{"formula": "Zn at the Σ9 (221)[1-10] symmetric tilt grain boundary in fcc Cu", "case": "one solute atom per 0.77 nm²", "xc": "r²SCAN", "remark": "not checked against measurements", "free surface segregation energy E_seg (bulk Cu substitutional reference, as-cleaved solute site, exothermic negative) [eV]": -0.24}